amorphous In-Ga-Zn oxide (In:Ga:Zn = 5:1:6), O vacancy (charge +1) by LAK on r2SCAN geometries (remark: not checked against measurements; a learned potential made the glass; such forms are almost never the stable ones; most sites may ionize in a larger cell; some sites aren't minima in HSE06; some sites have a separate and much higher structure than the next lower charge's) → standard deviation σ of the entire electron paramagnetic resonance spectrum due to indium, gallium and hydrogen hyperfine splittings, mean of 20 sites 188.4 mT, second-moment width √M2 of the whole EPR spectrum from In, Ga and H hyperfine couplings (lowest of 20 sites) 13.0 mT, square root of the second central moment of the full In, Ga and H EPR hyperfine pattern, maximum over 20 sites 487.6 mT, 1σ spread over 20 sites in the rms width of the full EPR spectrum due to In, Ga and H hyperfine splittings 142.0 mT
substitutional fluorine impurity (F_O) in amorphous In-Ga-Zn-O of composition In:Ga:Zn = 3:1:1, O site, d(Ga–O) = 1.85, 1.95 Å and d(In–O) = 2.16 Å in the defect-free cell by HSE06 (relaxed in HSE06) (remark: a learned potential made the glass; not checked against measurements; one site in one model) → Fermi level, counted upwards from the conduction band minimum, at which the ion takes two electrons and parts into a neutral O vacancy and a distant ion (charge +1) 1.26 eV
Co(0001) clean surface, reaction Cl* + SiH3* → SiH3Cl (ligand's removal by a reducing agent's fragment; following SiH3Cl → SiH3* + Cl*; the grafted Si is bonded to three Co of the surface), 0.84 nm² surface cell by rev-vdW-DF2//r2SCAN+rVV10 (remark: not checked against measurements) → net reaction energy to the desorbed, separated products 2.34 eV
pristine GaN (10-10) facet, surface Ga atom (bonded to 3 N, and to C of the adsorbate; 0.1 Å below the adsorbate-free surface's top heavy atom) beside intact adsorbed hexafluoroacetylacetone (enol), adsorbate coverage of 1.01 per nm² by r2SCAN+rVV10 (remark: at best metastable, as a reacted form is lower) → min. Ga-N bond distance 1.90 Å, longest Ga–N bond 1.97 Å, Ga–C bond length to the adsorbate 2.13 Å
polar orthorhombic (Pca21) ZrO2 with Mg on 3.12% of the cation sites, compensating vacancies on 1.56% of the O sites and uncompensated vacancies on 1.56% of the O sites, stress-free, one quasi-random Zr31MgO62 cell, uniform polarization reversal through the tetragonal structure by r2SCAN+rVV10 (remark: not checked against measurements) → ΔEsw (switching barrier) 38.4 meV per formula unit, total energy change on polarization reversal with the dopant configuration frozen 16.5 meV per formula unit, Ps = ΔP/2 along the c axis 49.4 μC/cm2
TiSi2 (titanium disilicide) in Cmcm, Ir_Si defect, most favorable crystallographically distinct site by r2SCAN (remark: not checked against measurements) → solution energy of Ir relative to bulk Ir and bulk Si -0.60 eV
interstitial H in amorphous In-Ta oxide (In:Ta = 5:1), charge +1, as a hydroxyl whose O is bonded to In at 2.08 Å, In at 2.31 Å, with the next O 1.83 Å from H by r2SCAN (remark: a learned potential made the glass; this method's wavenumbers just missed their lab check) → harmonic O-H stretching frequency 3330 cm^-1, d(O–H) 0.985 Å, QTAIM charge of H 0.60 e
Si(100)-(2×1), with one NH2 and one H on each dimer, and every NH2 on the same side of the row, O atom (in C5H2F6O2; bonded to C, and to Si of the surface; accepting an H bond from O) of reacted hexafluoroacetylacetone (enol) (inserted into a surface Si-Si bond), coverage 0.85 per nm² by PBEsol ΔSCF on r2SCAN+rVV10 geometries (remark: its lab check passed, but had no case like this; other products may be lower) → O 1s core-level binding energy (CLBE, from the surface's pre-adsorption vacuum level, aligned to one measured peak) 536.44 eV
P-3m1 hexagonal La2O3 (0001) film, free-standing, 6 cation layers, 2×2 periodicity, unpassivated, Y substituted for La at 1 per 53 Å² cell in cation layer 2 from the surface, orientation indexed to a = 3.9 Å, b = 3.9 Å, c = 6.1 Å by r2SCAN+rVV10 (remark: not checked against measurements) → layer-resolved mean bond-vector change on doping, cation layer 1 from the dopant side 0.24 Å, layer-resolved mean bond-vector change on doping, cation layer 2 from the dopant side 0.20 Å, layer-resolved mean bond-vector change on doping, cation layer 3 from the dopant side 0.04 Å, layer-resolved mean bond-vector change on doping, cation layer 4 from the dopant side 0.02 Å, layer-resolved mean bond-vector change on doping, cation layer 5 from the dopant side 0.01 Å, layer-resolved mean bond-vector change on doping, cation layer 6 from the dopant side 0.01 Å
iridium(111) carrying a quarter monolayer of oxygen in fcc hollows, (2×2), band of the antisymmetric Ir-O stretch of O bonded to two Ir and Ru (one mode per cell) at the reacting site after the step RuCp2 → Ru(C5H5)* + C5H5*, cell area 1.0 nm² by rev-vdW-DF2 (remark: such values missed their lab check in r2SCAN+rVV10; the product may have lower forms) → ω_harm 289 cm^-1
Au in Fm-3m, dissolved Si by PBEsol on r2SCAN geometries (remark: the same calculation in r2SCAN missed its lab check on differences between solutes; this route is in doubt) → equilibrium activation enthalpy of vacancy-assisted diffusion, with its most stable site as the zero of energy 0.70 eV
InGaZnO4 (IGZO) in P2/m, Re_Ga defect, Ga and Zn ordered in rows, charge +2, spin 1, about Cs symmetry, nucleus: Ga with 4 O at 1.85 to 1.91 Å, 3.26 Å from the atom with the most spin by HSE06 (remark: the isotropic part lacks core polarization) → isotropic hf interaction constant a of ⁶⁹Ga 40.4 MHz, axial hyperfine coupling constant b of ⁶⁹Ga (with A∥ = a + 2b) 1.79 MHz
h-boron nitride, B_N–B_N pair, at the measured lattice, charge -1, spin 1/2, about Cs symmetry, nucleus: B with 2 N at 1.47 to 1.51 Å and 1 B at 1.69 Å, 1.69 Å from the atom with the most spin, mean of 2 alike by r2SCAN on HSE06 geometries (remark: in a test radical the isotropic part was over 25% off the all-electron value) → ¹¹B isotropic HFCC 31.9 MHz, axial part b of the boron-11 hyperfine tensor (where A∥ = a + 2b) 8.80 MHz
CoCl2(10-14) carrying one additional CoCl2 formula unit, reaction Co* + 2 Cl* + N2H4(g) → CoCl2(N2H4)(g) at the added Co atom (originally bonded to 4 Cl), 1.49 nm² surface cell by RPBE//r2SCAN+rVV10 (remark: not checked against measurements; its electronic state is in doubt) → overall reaction energy per atom removed -0.57 eV
a-Si3N4 with 4.3 NH2/nm² and 4.3 NH/nm², etch step (*N)2SiF2 + HF(g) + H2O(g) → (*N)SiF3 + *NH + H2O(g) (HF breaking the Si-N back bond, with H2O as the proton's relay; once the site has reacted with 1 HF), at the Si atom initially bonded to two F (1.59, 1.60 Å) and two N (1.71, 1.73 Å), 1.71 Å bond cleaved, 1.16 nm² surface cell by r2SCAN+rVV10 (remark: one patch of a glass that a learned potential made; one site of one small amorphous model; the surface is metastable, as it has a lower form) → calculated Eg of the thin slab before reaction, surface states included 3.90 eV
single Fe adatom on the Ta(110) surface by RPBE (remark: the same calculation in r2SCAN+rVV10 missed its lab check on metal adatoms; functionals disagree on its spin) → Eb of the adatom relative to the free atom (negative = bound) -4.001 eV
reaction Ti(N(CH3)2)2Cl2* + H* → Ti(N(CH3)2)2Cl* + HCl* on Si/Ti-terminated Ti5Si3(0001) by harmonic transition-state theory on RPBE//rev-vdW-DF2 (remark: the program warned about an electronic state; the path's real top is probably higher; probably too high; only an estimate, as no saddle converged) → log10 of the site-normalized forward rate constant in s⁻¹ at unit coverages, 200 °C -12.0, log10 of the site-normalized forward rate constant in s⁻¹ at unit coverages, 300 °C -7.1, log10 of the site-normalized forward rate constant in s⁻¹ at unit coverages, 400 °C -3.6, base-10 logarithm of the per-site reverse rate constant in s⁻¹ at 300 °C and unit coverages 9.0
polar orthorhombic (Pca21) Hf0.5Zr0.5O2 with Er on 6.25% of the cation sites and compensating vacancies on 1.56% of the O sites, (111) film at 0% biaxial strain, one quasi-random Hf15Zr15Er2O63 cell, uniform polarization reversal through the tetragonal structure by r2SCAN+rVV10 (remark: 4f levels left out) → volume per cation site at the transition state 33.74 Å³, calculated energy band gap (at the transition state) 4.2 eV
antiparallel bilayer of GaSe-type AlSe on GaSe in AbbA CbbC stacking, stacking listed bottom to top, anions in uppercase, layers strained to a common in-plane lattice constant by LDA (remark: not checked against measurements) → energy relative to AbbA BaaB stacking 2.54 meV per unit cell, van der Waals gap (distance between facing atomic planes) 3.123 Å, ΔV (top vacuum − bottom vacuum) 63.7 mV, interlayer shear mode frequency in the rigid-layer approximation 14.6 cm^-1, interlayer breathing mode of rigid layers 25.6 cm^-1
a single Ti adatom on Ru(0001) under 3% of biaxial tension by transition-state theory on PBEsol with r2SCAN+rVV10's prefactor (remark: not checked against measurements) → adatom hop rate per path along the easy diffusion direction at 25 °C 3e+06 s⁻¹, adatom hop rate per path along the easy diffusion direction at 100 °C 5.3e+07 s⁻¹, adatom hop rate per path along the easy diffusion direction at 250 °C 1.4e+09 s⁻¹, adatom hop rate per path along the easy diffusion direction at 400 °C 8.9e+09 s⁻¹
CH3N(CH3)CH2C(CH3)O adsorbed on Al/Cu-terminated θ-CuAl2(101) by r2SCAN+rVV10//rev-vdW-DF2 (remark: the same calculation in rev-vdW-DF2 missed its lab check on binding energies) → harmonic Gibbs free energy of adsorption at 10 Pa and 200 °C -0.79 eV, harmonic Gibbs free energy of adsorption at 10 Pa and 300 °C -0.46 eV, harmonic Gibbs free energy of adsorption at 10 Pa and 400 °C -0.14 eV
outward hopping of F at the Si termination of ZrSi2(021), axes c < a < b, weakest-bound atom of a 4.9 F atoms/nm² adlayer (3 per cell), others kept on the surface, from its most stable site 2.58–5.16 Å deep to its most stable site within 2.58 Å below the surface by rev-vdW-DF2 + harmonic transition-state theory (remark: not checked against measurements; the saddle leads to a state with another adatom moved) → log10 of the rate coefficient in 1/s at 200 °C 7.8, log10 of the rate coefficient in 1/s at 300 °C 8.7, log10 of the rate coefficient in 1/s at 400 °C 9.3
amorphous mixed oxide of indium, gallium and zinc in the atomic proportions 3:2:1, O atom (neighbours Ga at 1.85 Å (which has 4 O), In at 2.19 Å (6 O), In at 2.22 Å (4 O); 3.24 Å from the defect) at an O vacancy (charge 0; the missing O was bonded to 3 In and 1 Zn; nearest metals In at 1.9 Å, Zn at 1.9 Å, In at 2.1 Å, In at 3.2 Å and Zn at 3.5 Å) by r2SCAN (remark: such values missed their lab check; a learned potential made the glass; it may ionize in a larger cell) → ¹⁷O quadrupolar coupling constant C_Q 4.86 MHz, quadrupolar asymmetry 0.64
amorphous mixed oxide of indium, gallium and zinc in the atomic proportions 2:3:1, O atom (bonded to 1 In and 2 Ga; 1.95 Å from the defect) at interstitial H (charge +1; as a hydroxyl; nearest metals Ga at 2.5 Å, In at 2.6 Å, Ga at 2.7 Å, In at 2.9 Å and Ga at 2.9 Å) by r2SCAN (remark: not checked against measurements; a learned potential made the glass; without the cell's charged background, about 0.2 eV higher per unit of positive charge; with the core hole its sign may differ) → initial-state O 1s core-level shift (CLS) from the mean O binding energy in the defect-free film 0.38 eV, defect-induced initial-state shift in the O 1s binding energy of the same atom 0.48 eV
α-AlF3(01-12), six-coordinated site, reaction Al* + 3 F* + 2 PMe3(g) → Al vacancy + AlF3(PMe3)2(g) at a top Al atom (originally bonded to 6 F), 1.92 nm² surface cell by ωB97M-V//r2SCAN+rVV10 (remark: not checked against measurements) → overall reaction energy per atom removed 3.41 eV
H interstitial defect in the vicinity of the orthorhombic Hf0.5Zr0.5O2(100)/a-Al2O3 interface, d = 5.4 Å from interface 2 into a-Al2O3, bonding: 1 O (q = +1), 2 Al (q = -1) by r2SCAN (remark: one site in one model; one charge is only metastable; the same calculation in HSE06 missed its lab check) → ε(+1/0) − E_VBM (orthorhombic Hf0.5Zr0.5O2) 4.64 eV
Al3Pd2 in P-3m1, freestanding [0001]-oriented nanowire, 0.97 nm in diameter,, Al14Pd10 per period, 24 atoms in total by RPBE on rescaled r2SCAN geometries (remark: this method missed its lab check on elements' work functions) → workfunction ϕ 4.34 eV
entrance-channel complex of the gas-phase RhH(CO)4 + CF3 → Rh(CO)4 + CHF3 abstraction, spin-1/2 state by ωB97M-V//ωB97X-D3(BJ) (remark: not checked against measurements) → H − H(separated reactants) at 298 K -2.8 kJ mol⁻¹
short-circuited thin-film capacitor of (001)-oriented P4mm KNbO3 contacted by the SrO planes of two SrNbO3(001) electrodes, 17 cation planes thick, ending in NbO2, cubic perovskite SrNbO3 strained to fit the film, started as one domain, polarity named as it started by RPBE on r2SCAN+rVV10 geometries (remark: the same calculation in HSE06 missed its lab check; the film split into two opposed domains, so its polarization and field are only means; sensitive to the k-mesh; carriers spilled into the film in r2SCAN+rVV10, so barriers and fields reflect a pinned band edge, not the interface; rough, as the potential in the film isn't linear) → electron Schottky barrier height with polarization pointing away from the interface -0.50 eV, electron SBH at the interface on the head side of the polarization vector -0.40 eV, φBp at the interface where P points from the electrode into the film 2.12 eV, hole Schottky barrier height with polarization pointing toward the interface 2.02 eV
O adatom on the Mo(321) surface with an initial I areal density of 6.3 nm⁻², surface cell area 1.11 nm² by rev-vdW-DF2 → net Bader charge of the adsorbate -1.08 e, adsorption-induced work function change -0.09 eV, top harmonic vibrational frequency of the adsorbed species 528 cm^-1
a-InZnO (In:Zn = 5:1), In atom (bonded to 6 O at 2.10 to 2.29 Å) (the higher in coupling of 2 such), defect-free, melt-quenched sample 6 by r2SCAN with semicore states (remark: such values missed their lab check, which had only other elements; a learned potential made the glass; the sign means little, as η is near 1) → QCC C_Q for In-115 120 MHz
clean InP(110) slab, etch step *In + *PH2 + HBr(g) → *In-Br + PH3(g) (HBr turning PH2 into PH3; once the site has reacted with 2 HBr), 1.47 nm² surface cell by HSE06-D3(BJ)//r2SCAN+rVV10 (remark: not checked against measurements; a better way to the gas may need less; a lower path may exist; the reference surface relaxed to a lower form) → overall energy barrier, desorption included (largest energy rise from any state to any later state) 1.34 eV